Task: estimate the hybrid DFT (HSE06) result for YNb3O6 (space group P63/mcm).
Answer: BTE-calculated κ_latt in the direction of easiest heat flow at 300 K (DFT-HSE06) 37.64 W m⁻¹ K⁻¹

Q: What does DFT (r2SCAN) give for the (001) surface of KMgPO4 (space group P21) (another cut)?
A: The surface energy γ is 0.53 J/m².

Task: estimate the DFT-PBEsol result for TaCrGe (space group P-62m) (wavelength: 633, thickness: 10).
Answer: lowest of the three principal plasma energies 1.51 eV, median-to-maximum ratio of the plasma frequencies along the three principal axes 0.64, spectral reflectance at 633 nm 51 %, plasmonic FOM (−Re ε/Im ε) at 633 nm 0.00, lightness index L* 82 and a* (+ red, − green) -6

Q: What does HSE06, on the structure from r2SCAN+U give for orthorhombic LaO3V?
A: The ion-clamped dielectric constant is 5.11.

Q: What does HSE06, on the structure from r2SCAN, of the electrons alone, at long wavelengths give for Li3TaO4 (space group P2/c)?
A: The HSE06 birefringence is 0.146 and the refractive index from the HSE06 hybrid functional is 1.862.

Task: estimate the DFT (r2SCAN) result for Na4ScAs (space group I4/mmm).
Answer: net magnetization 0.00 μB/atom

Q: What does r2SCAN+rVV10 give for ordered W0.25Mo0.75Se2 (space group P-6m2)?
A: The density is 7.39 g/cm3, the decomposition energy (negative if stable) is 0 meV per atom and the crystal binding energy relative to isolated atoms is 4.72 eV atom⁻¹.

Q: What does r2SCAN+rVV10 give for a Br5InSn2(110) slab (space group I4/mcm)?
A: The surface energy γ is 0.25 J/m².

Task: estimate the r2SCAN with independent particles and G0W0's gap result for MgNb2O4 (space group Pnnm) (gap: G0W0, wavelength: 1550, thickness: 500).
Answer: polarization-dependent absorption edge shift 0.39 eV, α at λ = 1550 nm 0.00 per μm, theoretical maximum solar cell efficiency for a film 500 nm thick 15.3 % and independent-particle electronic dielectric constant 7.71

Q: What does DFT (r2SCAN) give for Cu3GaZn2 (space group Pmma)?
A: The V/N is 12.7 Å³/atom.

Q: What does hybrid DFT (HSE06) give for AsGe (space group Pbam)?
A: The V/N is 27.0 Å³/atom.

Task: estimate the DFT (r2SCAN) result for a BFO(010) slab (space group Pca21).
Answer: surface energy γ 0.03 J/m²

Task: estimate the DFT (r2SCAN) result for CsLa2O8RbSi2 (space group P21).
Answer: calculated energy gap 4.89 eV

Q: What does derived from HSE06, and from the Bethe-Salpeter equation (on r2SCAN's bands, from G0W0's gap), with any spin-orbit correction give for MoO3-II (space group P21/m)?
A: The excitation energy of the lowest optically active exciton, including any spin-orbit correction is 3.57 eV.

Q: What does hybrid DFT (HSE06) give for AlAuBe2O4 (space group P-3m1) (temperature: 300)?
A: The BTE-calculated κ_latt in the direction of easiest heat flow at 300 K (DFT-HSE06) is 69.07 W m⁻¹ K⁻¹, the directionally averaged lattice thermal conductivity κ_L of the isotopically pure crystal at 300 K from the HSE06 phonon BTE is 52.83 W m⁻¹ K⁻¹, the Γ_4ph/Γ_total of heat-carrying modes (300 K, BTE, HSE06) is 6.0 %, the phonon mean free path at 50% cumulative lattice thermal conductivity at 300 K (BTE, HSE06) is 35.6 nm, the a-axis lattice thermal conductivity at 300 K (BTE, HSE06) is 69.07 W m⁻¹ K⁻¹ and the HSE06 phonon thermal conductivity in the b direction at 300 K from Boltzmann transport theory is 69.07 W m⁻¹ K⁻¹.

Q: What does hybrid DFT (HSE06) give for AuKS (space group Cmcm)?
A: The calculated energy gap is 2.99 eV.

Q: What does PBE0 give for α-SnO (space group P4/nmm)?
A: The calculated direct gap E_g^dir is 3.34 eV, the density is 6.16 g/cm3 and the decomposition energy (negative if stable) is 49 meV per atom.
When SnO (P4/nmm) is measured, the smallest direct gap is 2.27 eV and the density is 6.3 g/cm³.

Task: estimate the r2SCAN with the coupling to phonons result for Cu7Ni (space group Fm-3m).
Answer: γ (r2SCAN, with SOC correction if any) 6.08 mJ/(mol K²)

Task: estimate the DFT (r2SCAN) result for Hf3Sc (space group P63/mmc).
Answer: V/N 22.6 Å³/atom

Task: estimate the DFT (r2SCAN) result for ordered Ga0.5Al0.5P (space group R3m).
Answer: V/N 20.4 Å³/atom

Task: estimate the r2SCAN+U result for MnO4Pd (space group P2/c) (gap: HSE06, wavelength: 193, thickness: 500).
Answer: calculated Kane energy at the minimum direct band gap 0.04 eV

Q: What does r2SCAN+rVV10 give for BaCu4Pr3 (space group P3m1)?
A: The density is 6.17 g/cm3, the decomposition energy (negative if stable) is 76 meV per atom and the electronic density of states at the Fermi level N(E_F) is 0.69 per eV per atom.

Q: What does BSE on r2SCAN give for CF8Si (space group P-43m)?
A: The C K-edge linear dichroism is 0.00 Mb and the Bethe-Salpeter exciton binding energy E_b of the first C 1s absorption peak is 5.1 eV.

Task: estimate the DFT-PBEsol result for As4Sn3 (space group R-3m).
Answer: net magnetization 0.00 μB/atom

Q: What does r2SCAN+rVV10 give for AuBi2Hf5 (space group Cmcm)?
A: The density is 14.29 g/cm3, the decomposition energy (negative if stable) is 92 meV per atom, the crystal binding energy relative to isolated atoms is 5.56 eV atom⁻¹ and the electronic density of states at the Fermi level N(E_F) is 0.45 per eV per atom.

Task: estimate the DFT (r2SCAN) result for CoFeHf2 (space group Fm-3m).
Answer: modulus of elasticity in shear 83 GPa and Young's modulus 211 GPa

Task: estimate the DFT (r2SCAN) result for an Ir2SbSn(110) slab (space group Pmc21).
Answer: surface energy γ 1.27 J/m²

Q: What does DFT (r2SCAN) give for InNTh2 (space group P4/nmm)?
A: The modulus of elasticity in shear is 33 GPa and the Young's modulus is 87 GPa.

Task: estimate the r2SCAN+rVV10 result for the (310) surface of ZnBe3Te4 (space group P-43m) (remark: perhaps lowered by a distortion).
Answer: surface energy γ 0.72 J/m²

Task: estimate the perturbation theory (r2SCAN) result for ordered GeSe0.875S0.125 (space group P-1).
Answer: electronic relative permittivity ε_el provided to AMSET 12.4

Task: estimate the r2SCANh result for Lu2W3O12 (space group Ia-3d).
Answer: net magnetization 0.00 μB/atom

Task: estimate the DFT-PBEsol result for LiSrO (space group P4/nmm) (wavelength: 633, thickness: 10).
Answer: a* (+ red, − green) -7, CIE b* 1, CIELAB chroma 7, flat-surface absorptance averaged over the solar spectrum 60 %, daylight transmittance at a film thickness of 10 nm 63 % and width of the energy window where the principal components of Re ε differ in sign 0.54 eV